First-principles data

Gd1 Pt5 in No. 191 | PBEsol | cell volume per atom: 17.8 Å³ per atom
C1 Ge3 Pb1 Si3 in No. 160, at 6 GPa | SCAN | calculated band gap: 0.00 eV